Calculated properties

r2SCAN+rVV10 gives the etch step (*Si)SiF3 + H2O2(g) → *Si(OH) + SiF3(OH)(g) (H2O2 breaking the last Si-Si back bond; once the site has reacted with 2 HF) on Si(111) with every top Si atom bearing a single H (surface unit cell of 1.15 nm²) a Si-O distance at the transition state (a bond that the reaction forms, shorter of two) of 2.86 Å, a Si-O distance at the transition state (a bond that the reaction forms, longer of two) of 3.03 Å, an O-O distance at the transition state, a bond that the reaction breaks of 1.70 Å, a Si-Si distance at the transition state, a bond that the reaction breaks of 2.60 Å and a lower-bound estimate of the imaginary harmonic frequency at the transition state of 590 cm^-1.